Q: What does r²SCAN ΔSCF on r²SCAN+rVV10 geometries give for a surface Cu atom (bonded to 9 Cu, and to Ru of the adsorbate; level with the adsorbate-free surface's top heavy atom) beside reacted tricarbonyl(1,3-cyclohexadiene)ruthenium (split into C8H8O2Ru (on Cu) and CO (on Cu)) on adsorbate-free Cu(111) (at a coverage of 1.14/nm²) (remark: its lab check passed, but had no case like this; other products may be lower)?
A: The core-level Cu 2p3/2 binding energy (from the Fermi level, calibrated to one measured line) is 932.64 eV, the core-level Cu 2p3/2 binding-energy shift (relative to the substrate's own line) is -0.16 eV, the initial-state part of the Cu 2p3/2 shift (relative to the substrate's own line) is -0.16 eV and the final-state (screening) part of the Cu 2p3/2 shift (relative to the substrate's own line) is 0.00 eV.

Task: estimate the HSE06 on r²SCAN geometries result for an O atom (bonded to 1 Ga and 3 Zn; 3.66 Å from the defect) at an O vacancy (charge +2; the missing O was bonded to 1 In, 1 Ga and 2 Zn; nearest metals Ga at 2.0 Å, Zn at 2.1 Å, Zn at 2.6 Å, In at 2.7 Å and Zn at 3.2 Å) in amorphous 1:1:4 indium-gallium-zinc oxide (remark: such values missed their lab check; a learned potential made the glass; includes a lasting rearrangement of the glass).
Answer: quadrupole coupling C_Q of ¹⁷O 2.15 MHz

Q: What does r²SCAN give for a Ga atom (bonded to 4 O; 2.61 Å from the defect) at interstitial H (charge -1; as a hydroxyl; nearest metals Zn at 2.4 Å, Ga at 2.4 Å, Ga at 2.5 Å, Ga at 2.6 Å and In at 2.7 Å) in low-density amorphous InGaZnO4 (5.53 g/cm³) (remark: not checked against measurements; a learned potential made the glass; metals trap two of the electrons, and in HSE06 such forms are almost never as stable as charge +1; includes a lasting rearrangement of the glass; without the cell's charged background, about 0.2 eV higher per unit of positive charge; with the core hole its sign may differ)?
A: The initial-state Ga 1s binding-energy shift (relative to its element's mean in the defect-free film) is 0.49 eV and the initial-state Ga 1s binding-energy shift (relative to the same atom without the defect) is -0.04 eV.

Task: estimate the r²SCAN+rVV10//rev-vdW-DF2 result for CO-covered Ni(111) (lateral cell area: 0.85 nm²) (remark: not checked against measurements; lies above a mixture of thinner and denser layers in rev-vdW-DF2).
Answer: mean adsorption energy per adsorbate (negative if bound) (10.6 per nm²) -1.95 eV

Q: What does r²SCAN give for an O atom (bonded to 3 Ga; 2.76 Å from the defect) at interstitial H (charge -1; as H on metal; nearest metals In at 1.7 Å, Ga at 2.5 Å, Ga at 2.6 Å, Ga at 3.3 Å and Ga at 3.3 Å) in amorphous 2:2:1 indium-gallium-zinc oxide (remark: such values missed their lab check; a learned potential made the glass; the structure isn't a minimum in HSE06; usually not the lowest form at this charge)?
A: The quadrupole coupling C_Q of ¹⁷O is 5.37 MHz and the field-gradient asymmetry η is 0.14.

Q: What does LDA give for ferroelectric orthorhombic (Pca2_1) Hf0.75Zr0.25O2 with 3.12% uncompensated oxygen vacancies (per O site) (unstressed, one Hf24Zr8O62 special quasi-random structure, single-domain, long axis labelled 1, positive 3 along the polarization relative to the fluorite parent phase) (remark: not checked against measurements)?
A: The elastic constant C11 is 410 GPa, the elastic constant C22 is 395 GPa, the elastic constant C33 is 356 GPa, the elastic constant C23 is 131 GPa, the elastic constant C13 is 130 GPa and the elastic constant C12 is 171 GPa.

Task: estimate the rev-vdW-DF2 result for SiH2N(C(CH3)(NCH3))(CH3) adsorbed on Ru(10-15) (remark: some starts fell apart, so it may be short-lived).
Answer: shortest bond from adsorbate N to surface Ru 2.11 Å, shortest bond from adsorbate C to surface Ru 2.12 Å, shortest bond from adsorbate Si to surface Ru 2.37 Å, shortest bond from adsorbate H to surface Ru 1.73 Å, longest C-N bond length within the adsorbate 1.48 Å and C-C bond length within the adsorbate 1.51 Å

Q: What does r²SCAN give for a Zn atom (bonded to 4 O at 1.95 to 2.07 Å) in amorphous In-Ga-Zn oxide (In:Ga:Zn = 2:1:2) (defect-free, quenched sample 3) (remark: such values missed their lab check; a learned potential made the glass)?
A: The quadrupole coupling C_Q of ⁶⁷Zn is 26.4 MHz and the field-gradient asymmetry η is 0.34.